{"compound": "NiCuF₆ (112̄0)", "space_group": "R3̄", "system": "9.7 Å film", "method": "HSEsol", "remark": "doubtful: the run may have ended in a false, metastable or unconverged electronic or spin state", "magnetic moment per atom [μB per atom]": 0.38}
{"compound": "Zr₂CoS₄ (010)", "space_group": "Cm", "system": "7.2 Å film", "method": "HSE12s", "magnetic moment per atom [μB per atom]": 0.14}
{"compound": "MnPdGa₂ (110)", "space_group": "P4/mmm", "system": "3.9 Å film", "method": "HSE12s", "magnetic moment per atom [μB per atom]": 0.99}
{"compound": "Y₆CoBr₁₀ (010)", "space_group": "P1̄", "system": "8.0 Å film", "method": "GGA-PBEsol", "magnetic moment per atom [μB per atom]": 0.05}
{"compound": "GeTiTe₃", "space_group": "R3̄", "system": "two-dimensional crystal, 1 layer", "method": "r²SCAN+D3(BJ)", "magnetic moment per atom [μB per atom]": 0.20}
{"compound": "hexagonal FeGe (101̄1)", "system": "7.7 Å film", "method": "HSE", "magnetic moment per atom [μB per atom]": 1.23}
{"compound": "Rh₂Ni₃ (001)", "space_group": "Immm", "system": "6.4 Å film", "method": "HSE", "magnetic moment per atom [μB per atom]": 1.15}
{"compound": "Sr₂CoReO₆ (010)", "space_group": "P2₁/c", "system": "5.5 Å film", "method": "HISS", "remark": "not the ground state", "magnetic moment per atom [μB per atom]": 0.20}
{"compound": "trirutile-type NiSb₂O₆ (100)", "system": "7.0 Å film", "method": "HISS", "magnetic moment per atom [μB per atom]": 0.22}
{"compound": "Sc2MnFeCGe2", "space_group": "Cm", "system": "(010) surface, 3.7 Å film", "method": "r²SCAN", "remark": "doubtful: this method may have relaxed the cell to another structure than the given one", "magnetic moment per atom [μB per atom]": 1.00}
{"compound": "GdS₂ (001)", "space_group": "P2₁/c", "system": "3.9 Å film", "method": "HISS", "magnetic moment per atom [μB per atom]": 2.33}
{"compound": "TaMnPt₂", "space_group": "I4/mmm", "method": "PBEsol+SOC", "magnetic moment per atom [μB per atom]": 0.67}
{"compound": "FeTi₂Si₂ (100)", "space_group": "P4/mbm", "system": "12.0 Å film", "method": "GGA-PBEsol", "magnetic moment per atom [μB per atom]": 0.14}
{"compound": "GdInO3", "space_group": "Pnma", "system": "(100) surface, 8.8 Å film", "method": "GGA-PBEsol", "magnetic moment per atom [μB per atom]": 1.40}
{"compound": "PdCo2NiGe2", "space_group": "P3m1", "system": "(11-20) surface, 6.0 Å film", "method": "r²SCAN", "magnetic moment per atom [μB per atom]": 0.51}
{"compound": "Fe3Al2B2", "space_group": "Cmmm", "system": "(110) surface, 5.7 Å film", "method": "HSE", "magnetic moment per atom [μB per atom]": 0.91}